Calculations on trigonal Nb6Mg3O11 in P-3m1, #164 with G₀W₀@r2SCAN yield a computed E_g^G₀W₀ of 1.20 eV.